compound & system & functional & remark & quadrupole coupling C_Q of ¹⁷O [MHz] & field-gradient asymmetry η \\
\hline
low-density a-InGaZnO4 model with ρ = 5.24 g·cm⁻³ & O atom (neighbours Zn at 1.92 Å (which has 4 O), Ga at 1.92 Å (4 O), Ga at 1.94 Å (4 O), Zn at 2.40 Å (4 O); 2.75 Å from the defect) at an O vacancy holding one H (charge +1; as H on metal; the missing O was bonded to 2 In and 2 Zn; nearest metals In at 2.0 Å, Zn at 2.2 Å, In at 2.2 Å, Zn at 2.3 Å and Ga at 3.4 Å) & DFT (r2SCAN) & such values missed their lab check; a learned potential made the glass & 3.71 & 0.12 \\